Simulation summary

Q: What does r2SCAN give for hexagonal MgPbSSe(11-20) [P-6m2, No. 187] (d_slab = 6.0 Å)?
A: The surface energy is 0.56 J/m2.

Task: estimate the N12-SX result for B2 RuAl.
Answer: N(E) within ~0.4 eV of EF 0.601 states/eV per atom

Q: What does HISS give for palladium-site silver (Ag_Pd) (site 1 of 3) in tetragonal La2Pd4Ge3Si [P-4m2, No. 115] (1-in-16 replacement)?
A: The N(E) within ~0.4 eV of EF is 0.365 states/eV per atom.

Task: estimate the PET-OMat-S (machine-learned potential) result for tantalum-site niobium (Nb_Ta) in 2H-TaSe2 (1-in-8 replacement) (remark: doubtful: it includes the strain energy of another functional's geometry).
Answer: substitutional energy -0.04 eV

Task: estimate the SevenNet-l3i5 (machine-learned potential) result for orthorhombic GaAl2PAs2(100) [Immm, No. 71] (d_slab = 7.2 Å).
Answer: surface energy 0.53 J/m2

Task: estimate the LDA result for trigonal Zr3TiC2Sn2 [P3m1, No. 156].
Answer: N(E) within ~0.4 eV of EF 0.432 states/eV per atom

Task: estimate the HSE06 result for rhombohedral Co3Zn(10-10) [R-3m, No. 166] (d_slab = 6.5 Å).
Answer: calculated band gap Eg 0.00 eV

Q: What does PBEsol give for the (100) surface of RaMnSbF [P4/nmm] (4.5 Å film) (remark: not the ground state)?
A: The magnetic moment is 0.90 μ_B/atom.

Task: estimate the HSE12s result for CaIrO4 [P21/c].
Answer: calculated band gap Eg 0.00 eV

Task: estimate the HSEsol result for rhombohedral TiCoSi4(11-20) [R-3m, No. 166] (d_slab = 9.0 Å).
Answer: calculated band gap Eg 0.00 eV

Q: What does PBEsol give for gallium-site sodium (Na_Ga) in GaAs (1-in-16 replacement) (remark: doubtful: the moment doesn't fit the electron count, so bands are partly filled on this k-mesh)?
A: The net spin magnetization integrated over the cell is 0.889 μ_B and the highest spin magnetic moment among all atomic sites is 0.062 μ_B.

Task: estimate the PBEsol result for magnesium-site calcium (Ca_Mg) in rhombohedral Sr2MgZn [R3m, No. 160] (1-in-7 replacement).
Answer: lattice parameter a 4.775 Å, c-axis length 22.65 Å, average of the 3 shortest interatomic distances from the doping site 2.905 Å and volume change per atom 1.668 %